Calculated properties

In2O3 (amorphous), O atom (bonded to 4 In; 2.45 Å from the defect) at an O vacancy holding one H (charge +1; as H on metal; the missing O was bonded to 4 In; nearest metals In at 2.0 Å, In at 2.1 Å, In at 2.4 Å, In at 2.4 Å and In at 3.7 Å) by LAK on r2SCAN geometries (remark: such values missed their lab check; a learned potential made the glass) → ¹⁷O quadrupole coupling constant (C_Q) -1.90 MHz
amorphous indium gallium zinc oxide with an atomic ratio of In:Ga:Zn = 1:3:6, O atom (bonded to 2 Ga and 2 Zn at 1.92 to 2.01 Å), defect-free, quenched sample 4 by r2SCAN meta-GGA (remark: such values missed their lab check; a learned potential made the glass) → ¹⁷O quadrupole coupling constant (C_Q) 2.92 MHz, EFG asymmetry parameter η 0.34
In-Ga-O in the amorphous phase (In:Ga at. ratio 3:1), O atom (bonded to 3 In and 1 Ga; 3.62 Å from the defect) at interstitial H (charge -1; as H on metal; nearest metals In at 1.9 Å, In at 2.0 Å, In at 3.2 Å, In at 3.4 Å and In at 3.5 Å) by HSE06 on r2SCAN geometries (remark: such values missed their lab check; a learned potential made the glass; usually not the lowest form at this charge) → ¹⁷O quadrupole coupling constant (C_Q) -2.52 MHz
amorphous indium gallium zinc oxide with an atomic ratio of In:Ga:Zn = 5:1:3, O atom (bonded to 2 In and 2 Zn; 3.00 Å from the defect) at an O vacancy holding one H (charge -1; as H on metal; the missing O was bonded to 1 Ga and 2 Zn; nearest metals Zn at 2.0 Å, Zn at 2.0 Å, Ga at 2.1 Å, In at 2.6 Å and Ga at 3.3 Å) by LAK on r2SCAN geometries (remark: such values missed their lab check; a learned potential made the glass; metals trap two of the electrons, and in HSE06 such forms are almost never as stable as charge +1) → ¹⁷O quadrupole coupling constant (C_Q) 2.35 MHz
InGaZnO4 (amorphous), O atom (bonded to 1 In, 1 Ga and 2 Zn at 1.77 to 2.38 Å), defect-free, quenched sample 8 by LAK on r2SCAN geometries (remark: such values missed their lab check; a learned potential made the glass) → ¹⁷O quadrupole coupling constant (C_Q) -3.14 MHz
amorphous indium gallium zinc oxide with an atomic ratio of In:Ga:Zn = 2:1:1, O atom (bonded to 1 In and 2 Ga; 3.25 Å from the defect) at an O vacancy (charge 0; the missing O was bonded to 3 In; nearest metals In at 1.7 Å, In at 1.9 Å, In at 2.3 Å, In at 3.1 Å and Ga at 3.3 Å) by HSE06 on r2SCAN geometries (remark: such values missed their lab check; a learned potential made the glass) → ¹⁷O quadrupole coupling constant (C_Q) 4.40 MHz
amorphous In-Ga oxide (In:Ga = 1:5), O atom (bonded to 3 Ga; 2.90 Å from the defect) at interstitial H (charge -1; as H on metal; nearest metals Ga at 1.7 Å, Ga at 1.8 Å, Ga at 2.3 Å, Ga at 2.8 Å and In at 3.3 Å) by HSE06 on r2SCAN geometries (remark: such values missed their lab check; a learned potential made the glass; usually not the lowest form at this charge) → ¹⁷O quadrupole coupling constant (C_Q) 4.88 MHz
amorphous indium gallium zinc oxide with an atomic ratio of In:Ga:Zn = 2:2:1, O atom (bonded to 2 Ga and 1 Zn; 3.46 Å from the defect) at interstitial H (charge +1; as a hydroxyl; nearest metals Zn at 2.3 Å, In at 2.5 Å, Zn at 2.6 Å, In at 2.6 Å and In at 2.8 Å) by LAK on r2SCAN geometries (remark: such values missed their lab check; a learned potential made the glass) → ¹⁷O quadrupole coupling constant (C_Q) 4.76 MHz
amorphous indium gallium zinc oxide with an atomic ratio of In:Ga:Zn = 1:3:2, O atom (bonded to 2 Ga and 1 Zn; 3.51 Å from the defect) at interstitial H (charge +1; as a hydroxyl; nearest metals Ga at 2.4 Å, Zn at 2.5 Å, Ga at 2.9 Å, In at 3.0 Å and In at 3.0 Å) by r2SCAN meta-GGA (remark: such values missed their lab check; a learned potential made the glass) → ¹⁷O quadrupole coupling constant (C_Q) 5.40 MHz, EFG asymmetry parameter η 0.35
amorphous indium gallium zinc oxide with an atomic ratio of In:Ga:Zn = 2:1:2, O atom (bonded to 3 In and 1 Zn; 3.01 Å from the defect) at interstitial H (charge +1; as a hydroxyl; nearest metals In at 2.6 Å, Zn at 2.7 Å, In at 2.7 Å, In at 2.7 Å and In at 2.8 Å) by HSE06 on r2SCAN geometries (remark: such values missed their lab check; a learned potential made the glass) → ¹⁷O quadrupole coupling constant (C_Q) -2.41 MHz
Ga2O3 (amorphous), O atom (bonded to 3 Ga at 1.82 to 1.97 Å), defect-free, quenched sample 2 by r2SCAN with semicore states (remark: such values missed their lab check; a learned potential made the glass) → ¹⁷O quadrupole coupling constant (C_Q) 6.28 MHz
amorphous In-Ga-Zn oxide (In:Ga:Zn = 1:1:2), O atom (neighbours Zn at 1.90 Å (which has 4 O), Zn at 1.91 Å (4 O), Zn at 1.97 Å (4 O); 3.0 Å from the defect) at an O vacancy holding one H (charge -1; as H on metal; the missing O was bonded to 2 Ga and 1 Zn; nearest metals Ga at 1.6 Å, Zn at 2.0 Å, In at 3.0 Å, Zn at 3.2 Å and Zn at 3.4 Å) by HSE06 on r2SCAN geometries (remark: such values missed their lab check; a learned potential made the glass; it may ionize in a larger cell; metals trap two of the electrons, and in HSE06 such forms are almost never as stable as charge +1; includes a lasting rearrangement of the glass) → ¹⁷O quadrupole coupling constant (C_Q) 4.76 MHz, EFG asymmetry parameter η 0.38
amorphous indium gallium zinc oxide with an atomic ratio of In:Ga:Zn = 3:2:1, O atom (bonded to 3 In; to 4 In without the defect; 3.95 Å from the defect) at an O vacancy (charge 0; the missing O was bonded to 2 In and 2 Ga; nearest metals In at 1.9 Å, Ga at 2.2 Å, In at 2.3 Å, Ga at 2.4 Å and In at 2.9 Å) by r2SCAN meta-GGA (remark: such values missed their lab check; a learned potential made the glass) → ¹⁷O quadrupole coupling constant (C_Q) 3.48 MHz, EFG asymmetry parameter η 0.30
In-Ga-O in the amorphous phase (In:Ga at. ratio 1:1), O atom (bonded to 1 In and 2 Ga; 2.47 Å from the defect) at an O vacancy (charge +2; the missing O was bonded to 1 In and 2 Ga; nearest metals Ga at 1.7 Å, Ga at 1.8 Å, In at 2.1 Å, Ga at 3.0 Å and Ga at 3.2 Å) by LAK on r2SCAN geometries (remark: such values missed their lab check; a learned potential made the glass) → ¹⁷O quadrupole coupling constant (C_Q) 4.82 MHz
In-Zn-O in the amorphous phase (In:Zn at. ratio 1:3), O atom (bonded to 4 Zn; 3.50 Å from the defect) at an O vacancy (charge 0; the missing O was bonded to 1 In and 3 Zn; nearest metals Zn at 1.6 Å, Zn at 1.8 Å, In at 1.9 Å, Zn at 3.1 Å and Zn at 3.2 Å) by r2SCAN meta-GGA (remark: such values missed their lab check; a learned potential made the glass; it may ionize in a larger cell; the sign means little, as η is near 1) → ¹⁷O quadrupole coupling constant (C_Q) 1.89 MHz, EFG asymmetry parameter η 0.99
amorphous indium gallium zinc oxide with an atomic ratio of In:Ga:Zn = 1:1:4, O atom (bonded to 1 Ga and 3 Zn; 2.97 Å from the defect) at an O vacancy holding one H (charge -1; as H on metal; the missing O was bonded to 2 Ga and 1 Zn; nearest metals Ga at 1.8 Å, Zn at 1.9 Å, Ga at 2.7 Å, Ga at 3.1 Å and Ga at 3.4 Å) by LAK on r2SCAN geometries (remark: such values missed their lab check; a learned potential made the glass; it may ionize in a larger cell; metals trap two of the electrons, and in HSE06 such forms are almost never as stable as charge +1) → ¹⁷O quadrupole coupling constant (C_Q) -2.50 MHz
In-Zn-O in the amorphous phase (In:Zn at. ratio 2:1), O atom (bonded to 2 In and 1 Zn; 2.47 Å from the defect) at interstitial H (charge -1; as H on metal; nearest metals Zn at 1.7 Å, In at 1.8 Å, Zn at 3.0 Å, In at 3.2 Å and In at 3.3 Å) by LAK on r2SCAN geometries (remark: such values missed their lab check; a learned potential made the glass; usually not the lowest form at this charge) → ¹⁷O quadrupole coupling constant (C_Q) 3.18 MHz
amorphous indium gallium zinc oxide with an atomic ratio of In:Ga:Zn = 3:1:1, O atom (bonded to 4 In at 2.15 to 2.31 Å), defect-free, quenched sample 2 by r2SCAN with semicore states (remark: such values missed their lab check; a learned potential made the glass; the sign means little, as η is near 1) → ¹⁷O quadrupole coupling constant (C_Q) -1.98 MHz
In-Zn-O in the amorphous phase (In:Zn at. ratio 1:1), O atom (bonded to 4 Zn; 3.99 Å from the defect) at interstitial H (charge -1; as a hydroxyl; nearest metals Zn at 2.4 Å, Zn at 2.6 Å, Zn at 2.7 Å, Zn at 2.7 Å and Zn at 2.9 Å) by r2SCAN meta-GGA (remark: such values missed their lab check; a learned potential made the glass; it may ionize in a larger cell; metals trap two of the electrons, and in HSE06 such forms are almost never as stable as charge +1; includes a lasting rearrangement of the glass) → ¹⁷O quadrupole coupling constant (C_Q) 1.09 MHz, EFG asymmetry parameter η 0.71
amorphous indium gallium zinc oxide with an atomic ratio of In:Ga:Zn = 3:1:2, O atom (bonded to 4 In at 2.10 to 2.30 Å), defect-free, quenched sample 2 by r2SCAN with semicore states (remark: such values missed their lab check; a learned potential made the glass) → ¹⁷O quadrupole coupling constant (C_Q) 1.54 MHz
amorphous indium gallium zinc oxide with an atomic ratio of In:Ga:Zn = 4:2:3, O atom (bonded to 2 In, 1 Ga and 1 Zn; 3.35 Å from the defect) at interstitial H (charge -1; as H on metal; nearest metals Zn at 1.7 Å, Zn at 1.8 Å, In at 2.4 Å, In at 3.2 Å and Ga at 3.2 Å) by HSE06 on r2SCAN geometries (remark: such values missed their lab check; a learned potential made the glass; usually not the lowest form at this charge; includes a lasting rearrangement of the glass) → ¹⁷O quadrupole coupling constant (C_Q) -3.86 MHz
In-Zn-O in the amorphous phase (In:Zn at. ratio 1:5), O atom (bonded to 2 In and 2 Zn; 2.76 Å from the defect) at an O vacancy holding two H (charge 0; as two H on metals; the missing O was bonded to 3 In; nearest metals In at 2.0 Å, In at 2.3 Å, In at 2.8 Å, Zn at 3.5 Å and Zn at 3.6 Å) by LAK on r2SCAN geometries (remark: such values missed their lab check; a learned potential made the glass) → ¹⁷O quadrupole coupling constant (C_Q) 1.41 MHz
amorphous indium gallium zinc oxide with an atomic ratio of In:Ga:Zn = 1:2:1, O atom (bonded to 2 In, 1 Ga and 1 Zn at 1.89 to 2.32 Å), defect-free, quenched sample 4 by r2SCAN with semicore states (remark: such values missed their lab check; a learned potential made the glass) → ¹⁷O quadrupole coupling constant (C_Q) -3.83 MHz
In-Ga-O in the amorphous phase (In:Ga at. ratio 2:1), O atom (bonded to 4 In at 2.17 to 2.22 Å), defect-free, quenched sample 2 by r2SCAN meta-GGA (remark: such values missed their lab check; a learned potential made the glass) → ¹⁷O quadrupole coupling constant (C_Q) 2.09 MHz, EFG asymmetry parameter η 0.66